{"formula": "Li4AuInSn2", "sg": "R-3m", "xc": "PET-MAD-S 1.6 (machine-learned potential)", "volume [Å³/atom]": 18.0}
{"formula": "Fe6Al2SnSi3", "sg": "P3m1", "xc": "GGA-PBEsol", "net magnetic moment [μB/atom]": 0.67}
{"formula": "orthorhombic CrB", "case": "ε_[010] = -1%, uniaxial", "xc": "r²SCAN", "lowest optical phonon at the zone centre (negative if imaginary) [cm⁻¹]": 293.5}
{"formula": "Ru5Cu2Al3", "sg": "P2/m", "case": "at 10 GPa", "xc": "GGA-PBE", "theoretical band gap [eV]": 0.00}